With r2SCAN, we obtain for beta-nickel monoaluminide a density of electronic states g(E) within roughly 0.4 eV on either side of the Fermi level of 0.434 states/eV per atom.
With HSE06, we obtain for TiRuPtAl (P4mm) a density of electronic states g(E) within roughly 0.4 eV on either side of the Fermi level of 0.307 states/eV per atom.
Calculations on a neutral native O interstitial in orthorhombic VNbO4 (Pmma) (periodic cell with 24 atoms) with r2SCAN yield a density of electronic states g(E) within roughly 0.4 eV on either side of the Fermi level of 0.264 states/eV per atom, a DOS spin polarization near EF of 57.28 %, a total spin moment per cell of 5.101 μ_B and a highest spin magnetic moment among all atomic sites of 1.171 μ_B.
Calculations on a neutral Au antisite on the Sc site in tetragonal Sc2PdAu (P4/mmm) (periodic cell with 32 atoms) with HSE06 yield a density of electronic states g(E) within roughly 0.4 eV on either side of the Fermi level of 0.507 states/eV per atom.
Calculations on Al substituting for Ru in tetragonal perovskite SRO (I4/mcm) (Al doping level: 12.5%) with rMS-RPBEl yield a density of electronic states g(E) within roughly 0.4 eV on either side of the Fermi level of 0.293 states/eV per atom, a DOS spin polarization near EF of -28.98 %, a total spin moment per cell of 14.86 μ_B and a highest spin magnetic moment among all atomic sites of 1.525 μ_B.
With HSE06, we obtain for monoclinic Sc6Hf3TiN8 (Cm) a density of electronic states g(E) within roughly 0.4 eV on either side of the Fermi level of 0.260 states/eV per atom and an E_mix (ref. Sc3Hf2N4 and Sc3Ti2N4, both R-3m) of 5.988 meV per atom.
With HSE06, we obtain for Ca substituting for Cr (12-fold site) in cubic Cr23C6 (Fm-3m) (site fraction 1/23) a density of electronic states g(E) within roughly 0.4 eV on either side of the Fermi level of 0.465 states/eV per atom.
Calculations on monoclinic Ta4BiS7 (C2/m) (short dopant–dopant distance) with TM yield a density of electronic states g(E) within roughly 0.4 eV on either side of the Fermi level of 0.498 states/eV per atom.
With r2SCAN+rVV10, we obtain for Ir substituting for Co in NbRuCo4 (F-43m) (1 in 16) a density of electronic states g(E) within roughly 0.4 eV on either side of the Fermi level of 0.918 states/eV per atom, a DOS spin polarization near EF of -49.58 %, a total spin moment per cell of 29.56 μ_B and a highest spin magnetic moment among all atomic sites of 1.934 μ_B.
Calculations on O substituting for C in cubic Ti3AlC (Pm-3m) (site fraction 1/8) with r2SCAN+SOC yield a density of electronic states g(E) within roughly 0.4 eV on either side of the Fermi level of 0.738 states/eV per atom.
Calculations on orthorhombic WRuCoSi3 (Pmm2) with OFR2 yield a density of electronic states g(E) within roughly 0.4 eV on either side of the Fermi level of 0.418 states/eV per atom.
Calculations on tetragonal RuCuAl4 (P4/nbm) with PBEsol yield a density of electronic states g(E) within roughly 0.4 eV on either side of the Fermi level of 0.428 states/eV per atom.
Calculations on a neutral S vacancy in Zr4C2SbS (P-6m2) (32-atom cell) with HSE06 yield a density of electronic states g(E) within roughly 0.4 eV on either side of the Fermi level of 0.335 states/eV per atom.
Calculations on a neutral Mg vacancy in MgGa5 (R32) (24-atom cell) with HISS yield a density of electronic states g(E) within roughly 0.4 eV on either side of the Fermi level of 0.313 states/eV per atom.
With SG4, we obtain for monoclinic Cu4Te2S (P2_1/m) a density of electronic states g(E) within roughly 0.4 eV on either side of the Fermi level of 0.476 states/eV per atom.
Calculations on Mn substituting for Ta in D022 tantalum trialuminide (Mn doping level: 11.1%) with HSE06 yield a density of electronic states g(E) within roughly 0.4 eV on either side of the Fermi level of 0.146 states/eV per atom, a DOS spin polarization near EF of -6.57 %, a total spin moment per cell of 2.693 μ_B and a highest spin magnetic moment among all atomic sites of 3.658 μ_B.
With r2SCAN+SOC, we obtain for a neutral Ir vacancy in monoclinic SrIr4Zn8 (C2/m) (periodic cell with 26 atoms) a density of electronic states g(E) within roughly 0.4 eV on either side of the Fermi level of 0.392 states/eV per atom.
With N12, we obtain for Pb substituting for Sb (4-fold site) in orthorhombic Ca2Rh4InSb3 (C222) (site fraction 1/9) a density of electronic states g(E) within roughly 0.4 eV on either side of the Fermi level of 0.622 states/eV per atom.
Calculations on P substituting for S in La3Bi2S (P-3m1) (1 in 4) with SOGGA yield a density of electronic states g(E) within roughly 0.4 eV on either side of the Fermi level of 0.351 states/eV per atom.
With r2SCAN, we obtain for S substituting for N (next to 6 V) in rhombohedral ZrTi2V2N5 (R-3m) (site fraction 1/20) (remark: doubtful: the cells may be in different spin or electronic states, so their differences needn't come from the stated change) a density of electronic states g(E) within roughly 0.4 eV on either side of the Fermi level of 0.401 states/eV per atom.
Calculations on Co substituting for Cu (6-fold site) in rhombohedral Cu4GaP10 (R3m) (site fraction 1/8) with r2SCAN yield a density of electronic states g(E) within roughly 0.4 eV on either side of the Fermi level of 0.261 states/eV per atom, a DOS spin polarization near EF of 1.07 %, a total spin moment per cell of 2.816 μ_B and a highest spin magnetic moment among all atomic sites of 2.139 μ_B.
With r2SCAN, we obtain for B substituting for C (next to 3 Nb and 3 Ta) in VNb2TaC4 (R-3m) (1 in 16) a density of electronic states g(E) within roughly 0.4 eV on either side of the Fermi level of 0.381 states/eV per atom.
With PBEsol, we obtain for Cu substituting for Ag (12-fold site) in Sr2Pt5Ag5 (Pmmm) (1 in 10) a density of electronic states g(E) within roughly 0.4 eV on either side of the Fermi level of 0.404 states/eV per atom.
With PBEsol, we obtain for a neutral native Ga interstitial in tetragonal In6GaBi (P4/mmm) (periodic cell with 32 atoms) a density of electronic states g(E) within roughly 0.4 eV on either side of the Fermi level of 0.454 states/eV per atom.